DFT results

compound & case & functional & remark & quadrupolar coupling constant of ⁹¹Zr [MHz] & atomic spin population (Voronoi partitioning) [electrons] \\
\hline
baddeleyite (ZrO₂) & Vac_Zr center, charge -1, spin 1/2, about C1 symmetry, nucleus: Zr with 7 O at 2.06 to 2.28 Å, 5.8 Å from the atom with the most spin & PBEsol on HSE06 geometries & the state is in doubt & -25.8 & 0.001 \\